1. K2CsI3 in P-3m1: DFT (PBEsol) (remark: without LO-TO splitting) highest zone-center phonon frequency 123 cm⁻¹
2. Ga8IrCu3 in Pm-3m: DFT (PBEsol) (remark: without LO-TO splitting) highest zone-center phonon frequency 221 cm⁻¹
3. Ni12CoFe3 in P4/mmm: MEAM (force field) (remark: without LO-TO splitting) highest zone-center phonon frequency 307 cm⁻¹
4. tetragonal CHN, at 0.5 GPa: DFT (LDA) (remark: without LO-TO splitting) highest zone-center phonon frequency 2847 cm⁻¹